First-principles data

[r2SCAN meta-GGA] α-quartz GeO2 in P3_121, Mg_Ge, net spin 0 μB at charge 0 and 1 μB at charge -1, in a metastable form at charge -1 (remark: it has rearranged away from the named sites; one vibration describes it poorly; from an extrapolated curve; such values missed their lab check): Huang–Rhys factor in charge state -1, starting from the geometry of charge state 0 = 71
[r2SCAN meta-GGA] sapphire (Al2O3), nearest-neighbor Mg_Al–H_i pair, net spin 0 μB at charge 0 and 1 μB at charge -1, in a metastable form at charge 0 (remark: one charge is never the lowest (negative U); one vibration describes it poorly; such values missed their lab check): Huang–Rhys factor in charge state 0, starting from the geometry of charge state -1 = 26, effective phonon frequency ħΩ for charge state 0 in the 0/-1 configuration coordinate diagram = 152 meV, effective phonon frequency ħΩ for charge state -1 in the 0/-1 configuration coordinate diagram = 70 meV